* cubic Zn3MgSe4 [P-43m], Si interstitial defect, ordered alloy: r2SCAN meta-GGA Bader charge of the Si atom in charge state +2 0.72 e, Bader charge of the Si atom in charge state +1 0.65 e, Bader charge of the Si atom in charge state 0 0.38 e, Bader charge of the Si atom in charge state -1 0.09 e
* cubic Zn4SeS3 [P-43m], Si interstitial defect, ordered alloy: r2SCAN meta-GGA Bader charge of the Si atom in charge state +2 0.92 e, Bader charge of the Si atom in charge state +1 0.92 e, Bader charge of the Si atom in charge state 0 0.75 e, Bader charge of the Si atom in charge state -1 0.39 e, Bader charge of the Si atom in charge state -2 0.26 e
* InAl3P4 [P-43m], interstitial Si, an ordered alloy: r2SCAN meta-GGA (remark: the guest may have taken a host atom's site) Bader charge of the Si atom in charge state +4 1.97 e, Bader charge of the Si atom in charge state 0 -0.89 e